Computed values

ZrVPO7 [#148]
functional: a learned potential, harmonic, on a structure that the potential relaxed and DFT didn't
wavenumber of the lowest-lying q = 0 optical phonon computed with an ML potential (negative for an unstable mode): 31 cm^-1
highest zone-centre mode wavenumber from an ML force field neglecting LO/TO splitting: 1248 cm^-1
highest phonon frequency from a machine-learned interatomic potential: 1248 cm^-1

BaSrZn2O4 [#38]
functional: a learned potential, harmonic, on a structure that the potential relaxed and DFT didn't
wavenumber of the lowest-lying q = 0 optical phonon computed with an ML potential (negative for an unstable mode): 34 cm^-1
highest zone-centre mode wavenumber from an ML force field neglecting LO/TO splitting: 677 cm^-1
lowest cell-doubling zone-boundary phonon frequency (MLIP, imaginary modes shown as negative): -23 cm^-1
MLIP minimum phonon frequency ω_min (negative if imaginary, otherwise 0): -23 cm^-1
highest phonon frequency from a machine-learned interatomic potential: 699 cm^-1

AlSbI5 [C2/m], element: Sb
functional: PET-MAD, harmonic (on a structure that the potential relaxed and DFT didn't)
wavenumber of the lowest-lying q = 0 optical phonon computed with an ML potential (negative for an unstable mode): -26 cm^-1
highest zone-centre mode wavenumber from an ML force field neglecting LO/TO splitting: 400 cm^-1
lowest cell-doubling zone-boundary phonon frequency (MLIP, imaginary modes shown as negative): -35 cm^-1
MLIP minimum phonon frequency ω_min (negative if imaginary, otherwise 0): -35 cm^-1
highest phonon frequency from a machine-learned interatomic potential: 416 cm^-1

CsSrBi [#129], element: Cs
functional: PET-MAD, harmonic (on a structure that the potential relaxed and DFT didn't)
wavenumber of the lowest-lying q = 0 optical phonon computed with an ML potential (negative for an unstable mode): 36 cm^-1
highest zone-centre mode wavenumber from an ML force field neglecting LO/TO splitting: 128 cm^-1
lowest cell-doubling zone-boundary phonon frequency (MLIP, imaginary modes shown as negative): 15 cm^-1
MLIP minimum phonon frequency ω_min (negative if imaginary, otherwise 0): 0 cm^-1
highest phonon frequency from a machine-learned interatomic potential: 148 cm^-1
first moment of the normalised phonon DOS from a machine-learned potential: 69 cm^-1

CsAgO [#63], element: Cs
functional: PET-MAD, harmonic (on a structure that the potential relaxed and DFT didn't)
wavenumber of the lowest-lying q = 0 optical phonon computed with an ML potential (negative for an unstable mode): 31 cm^-1
highest zone-centre mode wavenumber from an ML force field neglecting LO/TO splitting: 514 cm^-1
lowest cell-doubling zone-boundary phonon frequency (MLIP, imaginary modes shown as negative): 8 cm^-1
MLIP minimum phonon frequency ω_min (negative if imaginary, otherwise 0): 0 cm^-1
highest phonon frequency from a machine-learned interatomic potential: 537 cm^-1
first moment of the normalised phonon DOS from a machine-learned potential: 172 cm^-1

SrAu2Hg [Fm-3m]
functional: PET-OMat, harmonic (on a structure that the potential relaxed and DFT didn't)
wavenumber of the lowest-lying q = 0 optical phonon computed with an ML potential (negative for an unstable mode): 47 cm^-1
highest zone-centre mode wavenumber from an ML force field neglecting LO/TO splitting: 120 cm^-1
lowest cell-doubling zone-boundary phonon frequency (MLIP, imaginary modes shown as negative): -26 cm^-1
MLIP minimum phonon frequency ω_min (negative if imaginary, otherwise 0): -26 cm^-1
highest phonon frequency from a machine-learned interatomic potential: 122 cm^-1

La2IClO6 [Pmna], element: I
functional: a learned potential, harmonic, on a structure that the potential relaxed and DFT didn't
wavenumber of the lowest-lying q = 0 optical phonon computed with an ML potential (negative for an unstable mode): -18 cm^-1
highest zone-centre mode wavenumber from an ML force field neglecting LO/TO splitting: 769 cm^-1
lowest cell-doubling zone-boundary phonon frequency (MLIP, imaginary modes shown as negative): -27 cm^-1
MLIP minimum phonon frequency ω_min (negative if imaginary, otherwise 0): -27 cm^-1
highest phonon frequency from a machine-learned interatomic potential: 789 cm^-1

KBa4B3N6 [#229]
functional: a learned potential, harmonic, on a structure that the potential relaxed and DFT didn't
wavenumber of the lowest-lying q = 0 optical phonon computed with an ML potential (negative for an unstable mode): 40 cm^-1
highest zone-centre mode wavenumber from an ML force field neglecting LO/TO splitting: 1655 cm^-1
lowest cell-doubling zone-boundary phonon frequency (MLIP, imaginary modes shown as negative): -16 cm^-1
MLIP minimum phonon frequency ω_min (negative if imaginary, otherwise 0): -16 cm^-1
highest phonon frequency from a machine-learned interatomic potential: 1715 cm^-1